[r2SCAN+rVV10] potassium tellurate(IV) (K2TeO3) (R3, no. 146): ρ_calc = 3.48 g/cm³, atomization energy per atom = 3.73 eV atom⁻¹
[r2SCAN+rVV10] ThAsS (P4/nmm, no. 129): ρ_calc = 8.41 g/cm³, signed distance to the hull of all other phases (positive above) = 19 meV/atom, atomization energy per atom = 5.95 eV atom⁻¹, DOS at the Fermi level = 0.33 per eV per atom
[r2SCAN+rVV10] Li4I2Te2O6 (P21/c, no. 14): ρ_calc = 3.97 g/cm³, signed distance to the hull of all other phases (positive above) = 21 meV/atom, atomization energy per atom = 3.77 eV atom⁻¹
[r2SCAN+rVV10] Rb2KAlCl6 (Fm-3m): ρ_calc = 2.64 g/cm³, signed distance to the hull of all other phases (positive above) = 24 meV/atom, atomization energy per atom = 3.57 eV atom⁻¹
[r2SCAN+rVV10] TaNbTe2I2 (Cm): ρ_calc = 7.46 g/cm³, signed distance to the hull of all other phases (positive above) = 22 meV/atom, atomization energy per atom = 4.38 eV atom⁻¹, DOS at the Fermi level = 0.28 per eV per atom
[DFT (r2SCAN)] TiHfH3 (Cmmm, no. 65): ρ_calc = 8.22 g/cm³, signed distance to the hull of all other phases (positive above) = 13 meV/atom, atomization energy per atom = 4.10 eV atom⁻¹, DOS at the Fermi level = 0.20 per eV per atom
[r2SCAN+D4] lutetium oxide iodide (LuOI) (Pmmn, no. 59): ρ_calc = 6.83 g/cm³, signed distance to the hull of all other phases (positive above) = 48 meV/atom
[r2SCAN+rVV10] aluminum orthophosphate (AlPO4) (Cc, no. 9): ρ_calc = 2.24 g/cm³, signed distance to the hull of all other phases (positive above) = 23 meV/atom, atomization energy per atom = 5.98 eV atom⁻¹; vs experiment: AlPO4 (phase not stated): density 2.57 g/cm³ (single crystal)
[r2SCAN+rVV10] SrNaSb (Pnma, no. 62): ρ_calc = 4.08 g/cm³, signed distance to the hull of all other phases (positive above) = 7 meV/atom, atomization energy per atom = 2.98 eV atom⁻¹
[DFT (r2SCAN)] calcium phosphorofluoridate (CaPO3F) (C2/m, no. 12): ρ_calc = 2.96 g/cm³, atomization energy per atom = 5.55 eV atom⁻¹
[DFT (r2SCAN)] calcium pernitride (CaN2) (I4/mmm, no. 139): ρ_calc = 2.92 g/cm³, signed distance to the hull of all other phases (positive above) = -71 meV/atom, atomization energy per atom = 4.53 eV atom⁻¹, DOS at the Fermi level = 0.09 per eV per atom
[DFT-PBEsol] NaBa2TcH6 (Fm-3m): ρ_calc = 5.05 g/cm³